1. YScCu2Ge2 (P-3m1): r²SCAN ρ 6.35 g cm⁻³, energy relative to the most stable decomposition products 20 meV per atom, cohesive energy 4.67 eV per atom, electronic density of states at the Fermi level N(EF) 0.29 per eV per atom
2. Na2BeH4 (Fddd): r²SCAN ρ 1.26 g cm⁻³, energy relative to the most stable decomposition products 18 meV per atom, cohesive energy 2.47 eV per atom
3. Co₅Ru₆Ga₉ (R3̄m, no. 166): PBE ρ 9.68 g cm⁻³, energy relative to the most stable decomposition products 43 meV per atom, cohesive energy 4.68 eV per atom, electronic density of states at the Fermi level N(EF) 0.80 per eV per atom
4. TaCoP (Pnma, no. 62), spin-unpolarized: PBE ρ 11.78 g cm⁻³, cohesive energy 6.38 eV per atom, electronic density of states at the Fermi level N(EF) 0.73 per eV per atom
5. Ca₂UF₇ (Immm, no. 71): r²SCAN ρ 5.63 g cm⁻³, energy relative to the most stable decomposition products 101 meV per atom, cohesive energy 5.63 eV per atom
6. KPt₄P (P1̄, no. 2): r²SCAN ρ 9.18 g cm⁻³, energy relative to the most stable decomposition products 79 meV per atom, cohesive energy 4.80 eV per atom, electronic density of states at the Fermi level N(EF) 0.27 per eV per atom
7. NaSr₂GdTe₄ (Cmmm, no. 65): r²SCAN ρ 5.07 g cm⁻³, energy relative to the most stable decomposition products 16 meV per atom, cohesive energy 4.01 eV per atom
8. cubic antiperovskite Ca₃PN: r²SCAN ρ 2.64 g cm⁻³, energy relative to the most stable decomposition products 28 meV per atom, cohesive energy 4.10 eV per atom